Calculated properties

C2H6Te2 [C2/c, No. 15]
functional: r2SCAN+D4
energy of formation: -0.06 eV per atom

CeCl6Cs2 [Fm-3m, No. 225]
functional: r²SCAN
energy of formation: -2.36 eV per atom
observed: CeCl6Cs2 (phase not stated): formation enthalpy -1974.1 kJ/mol (298 K)

MgN2Ti [I4_1/amd, No. 141]
functional: r²SCAN
energy of formation: -1.53 eV per atom

Fe3Si2 [R-3m, No. 166]
functional: r²SCAN
energy of formation: -0.18 eV per atom

BeCdP4Sn2 [I-4, No. 82]
functional: r2SCAN+rVV10
energy of formation: -0.21 eV per atom

LaAsTe [Pnma]
functional: HSE06
energy of formation: -1.50 eV per atom

Cd4BeTe5 [I-4]
functional: r2SCAN+rVV10
energy of formation: -0.49 eV per atom

CeGeRh [Pnma, No. 62]
functional: r²SCAN
energy of formation: -0.95 eV per atom

Ba2Cu2O5 [Pna21]
functional: r2SCAN+U+rVV10
energy of formation: -1.73 eV per atom

Ba4Bi2O9 [P-1]
functional: r²SCAN
energy of formation: -2.15 eV per atom

HgOZr3 [Cmcm, No. 63]
functional: r²SCAN
energy of formation: -1.30 eV per atom

Ag2CdS4Si [Pc, No. 7]
functional: r2SCAN+rVV10
energy of formation: -0.56 eV per atom